With BLYP, we obtain for the (001) surface of LaZrCu (Cmcm) (7.4 Å film) a theoretical band gap of 0.0 eV.
Calculations on AsGa2In2N3(11-20) (P3m1, No. 156) (7.1 Å slab) with HSE06 yield a theoretical band gap of 1.0 eV.
With r2SCAN, we obtain for Br3CsIn(110) (Fm-3m, No. 225) (16.1 Å slab) a theoretical band gap of 1.2 eV.
With PBEsol+DMFT, we obtain for Al3Pd2PtZr3(10-10) (P-62m, No. 189) (6.0 Å slab) a theoretical band gap of 0.0 eV.
Calculations on Y2Ga3ScN6 (C2) with M05 yield a theoretical band gap of 3.4 eV.
Calculations on NiSbTe(001) (P2_13, No. 198) (9.4 Å slab) with LDA yield a theoretical band gap of 0.0 eV.
Calculations on ordered In0.25Al0.75P0.5Sb0.5 (P3m1, No. 156) with SCAN+rVV10 yield a theoretical band gap of 0.6 eV.
Calculations on IrIn2BiO8 (Cmmm) with HSE06 (remark: not the ground state) yield a theoretical band gap of 1.4 eV.